{"compound": "ordered Zr₀.₅Ti₀.₅Si₂", "space_group": "#59", "system": "+1% biaxial strain parallel to (010)", "method": "TPSS", "density of states within about 0.4 eV of the Fermi level [states/eV per atom]": 0.278}
{"compound": "WSe₃", "space_group": "#191", "method": "PBEsol", "density of states within about 0.4 eV of the Fermi level [states/eV per atom]": 0.712}
{"compound": "Ge2SbAlTe5", "space_group": "P3m1", "system": "P3m1 order with 40% unlike pairs", "method": "LDA", "density of states within about 0.4 eV of the Fermi level [states/eV per atom]": 0.201}
{"compound": "SnPt₃SSe₇", "space_group": "#6", "method": "PBE", "density of states within about 0.4 eV of the Fermi level [states/eV per atom]": 0.196}
{"compound": "LaPdFeGe₂", "space_group": "#22", "method": "PBE", "density of states within about 0.4 eV of the Fermi level [states/eV per atom]": 0.738, "largest spin moment on one atom [μB]": 2.163}
{"compound": "LiInIr₄O₈", "space_group": "#216", "system": "+1% biaxial strain parallel to (001)", "method": "PBE", "density of states within about 0.4 eV of the Fermi level [states/eV per atom]": 0.332, "energy relative to the unstrained cell [meV/atom]": 1.087, "mean in-plane stress, positive in tension [GPa]": 1.436}
{"compound": "PtSiCSn", "space_group": "#156", "method": "PBE", "density of states within about 0.4 eV of the Fermi level [states/eV per atom]": 0.337}
{"compound": "CaNi₄O₈", "space_group": "#166", "method": "vdW-DF", "density of states within about 0.4 eV of the Fermi level [states/eV per atom]": 0.500, "spin polarisation near the Fermi level [%]": 45.33, "largest spin moment on one atom [μB]": 1.228}